rev-vdW-DF2 predicts that the reaction Ru(PhEt)(chd)* + O* → Ru(cyclo[C(CH2CH2)CHCHCHCHCH])(chd)* + OH* on Ru(10-15) precovered with 5.9 O per nm² (1.69 nm² cell, PhEt: ethylbenzene, chd: 1,3-cyclohexadiene) (remark: this method missed its lab check on clean surfaces' barriers; the barrier may be far too high, as the path may not begin at the reactant's lowest pose; the layer rearranges into a higher form than its reference, and a lower one may exist; the search may have missed a lower arrangement of the layer; the clean surface was searched harder than the layer; the clean surface's cell may differ in width) has a difference in gas-referenced transition-state energy between the covered and clean surfaces (covered − clean) of 3.69 eV.